| formula | method | formation energy with the atom's chemical potential taken in crystalline Si [eV] | reaction energy of the hop [eV] |
|---|---|---|---|
| Si hopping along Si¹⁺-O-Si²⁺ at a Si(110)/SiO2 interface, model C (across 20: Si-O-Si 139°) at +3.2% strain | PET-MAD (a learned potential) | 1.90 | 0.700 |